Computed values

Q: What does hybrid DFT (HSE06) give for argon at an interstitial site (Ar_i) in cubic SrTiO3 (Pm-3m, No. 221) (remark: the carriers may be the host's own; a lower state may be missing; this method missed its lab check)?
A: The highest thermodynamically stable charge state is 2 e.

Task: estimate the ωB97X-D3(BJ) result for the vapor-phase protolysis SiH2(CH3)(N(CH3)2) + H2 -> SiH3N(CH3)2 + CH4.
Answer: entropy change from separated reactants to the transition state on the singlet potential energy surface at 298 K and 1 bar -123.5 J/(mol K) and change in zero-point energy on going from the free reactants to the singlet transition state 15.0 kJ mol⁻¹

Task: estimate the r2SCAN+rVV10 result for interstitial Al in BiSbTe3 (P2/m) (an ordered alloy).
Answer: nearest-neighbour distance dNN of Al (neighbour: Te), charge +3 2.56 Å and nearest-neighbour distance dNN of Al (neighbour: Te), charge +1 2.63 Å

Q: What does hybrid DFT (HSE06) give for B on Si's site next to N on O's site in Si2N2O (Cmc21) (charge +1, spin 1/2, about C1 symmetry, nucleus: Si with 1 O at 1.60 Å and 3 N at 1.70 to 1.81 Å, 2.68 Å from the atom with the most spin)?
A: The Voronoi atomic spin population ρ is 0.018 electrons, the s-projected spin magnetization within the atom's PAW sphere is 0.005 electrons, the p-projected spin magnetization within the atom's PAW sphere is 0.011 electrons and the d-orbital spin population in the atom's PAW sphere is 0.002 electrons.

Q: What does RPBE//rev-vdW-DF2 give for Ni(CH2CHCH2)Cp adsorbed on Ni/Si-terminated NiSi(111) precovered with 1.7 CH2CHCH2 per nm² (1.16 nm² of surface per periodic cell) (remark: the same calculation in rev-vdW-DF2 missed its lab check on clean surfaces)?
A: The E_form referenced to the isolated gas-phase Ni(allyl)Cp molecule is -0.27 eV.

Q: What does DD-r2SCAN give for the nitrogen-tin pair (N_As–Sn_Ga) in GaAs (ground-state configuration in each charge state)?
A: The acceptor ionization energy (0/-1) is 1.11 eV, the d(ET − EV)/dp, 0/-1 level is 24 meV/GPa and the pressure coefficient of EC − ε(0/-1) is 90 meV/GPa.

Q: What does RPBE//rev-vdW-DF2 give for Al(hfac)(CH3)2(ads) → Al(CH3)2(ads) + hfac(ads) on Cu(111) (hfac: hexafluoroacetylacetonate) (remark: this method puts whole depositions too far uphill)?
A: The energy change of the surface reaction, each species adsorbed on its own is 1.78 eV.

Task: estimate the rev-vdW-DF2 result for the reaction HI* → H* + I* on Rh(111) precovered with 7.0 Cl per nm² (1.01 nm² cell) (remark: this method missed its lab check on clean surfaces' barriers; an adsorbed state may be short-lived).
Answer: transition-state energy relative to the adsorbed reactant 0.20 eV

Q: What does hybrid DFT (HSE06) give for the titanium-hydrogen pair (Ti_Hf–H_i) in o-HfO2 (Pca21, No. 29) (q = +2, S = 1/2, approximately C1 symmetry) (remark: the electron may be partly the host's own)?
A: The total hydrogen spin population is 0.00 electrons, the total hafnium spin population is -0.02 electrons, the total oxygen spin population is 1.06 electrons and the total titanium spin population is -0.04 electrons.

Q: What does optB88-vdW//rev-vdW-DF2 give for the reaction 2 NiCp2(g) + 3 Al(CH3)3(g) + 13/2 H2(g) → Ni2Al3(s) + 4 CpH(g) + 9 CH4(g) (remark: this method missed its lab check, putting depositions too far uphill)?
A: The ZPE-uncorrected reaction energy (electronic energies only) is -10.54 eV, the free energy of reaction, ΔGr, at 200 °C and a partial pressure of 1 bar for each gas is -9.67 eV, the free energy of reaction, ΔGr, at 300 °C and a partial pressure of 1 bar for each gas is -9.71 eV and the free energy of reaction, ΔGr, at 400 °C and a partial pressure of 1 bar for each gas is -9.69 eV.

Q: What does r2SCAN+rVV10 give for the band of the Hf-Cl stretch of Cl bonded to Hf (the higher in wavenumber of 2 such; one mode per cell) at the reacting site before the step O-H* + O-HfCl3* → (O)2HfCl2* + HCl (earlier: HfCl4 binds at O-H and loses Cl as HCl) on amorphous InGaZnO4 slab bearing 6.9 OH per square nanometer of surface (cell covering 1.2 square nanometres) (remark: one small patch, and a learned potential made the glass)?
A: The mean internuclear distance r of the bonds taking part in the stretch is 2.323 Å and the interatomic force constant along the bond axis, from the Cartesian Hessian is 15.4 eV/Å².

Task: estimate the RPBE//rev-vdW-DF2 result for the adsorbate cyclo[C(CH2CH3)(SiH)CHCHCHCH] on a CoSi2(110) slab with Co and Si both in the terminating layer (remark: the same calculation in rev-vdW-DF2 missed its lab check).
Answer: formation energy referenced to gas-phase CH4, SiH4 and H2 8.08 eV